{"compound": "Hf2Se3", "space_group": "C2/c", "method": "r2SCAN meta-GGA", "spectral extent of optical hyperbolicity [eV]": 0.42, "average imaginary part of the interband relative permittivity (800–2500 nm)": 12}
{"compound": "Cu8Zn2Al", "space_group": "Immm", "method": "r2SCAN meta-GGA", "spectral extent of optical hyperbolicity [eV]": 0.00, "average imaginary part of the interband relative permittivity (800–2500 nm)": 27}
{"compound": "Au3In4Sr2Zn", "space_group": "P-4m2", "method": "r2SCAN meta-GGA", "spectral extent of optical hyperbolicity [eV]": 0.00, "average imaginary part of the interband relative permittivity (800–2500 nm)": 26}
{"compound": "Al16Ba2Pt9", "space_group": "Immm", "method": "r2SCAN meta-GGA", "spectral extent of optical hyperbolicity [eV]": 0.00, "average imaginary part of the interband relative permittivity (800–2500 nm)": 36}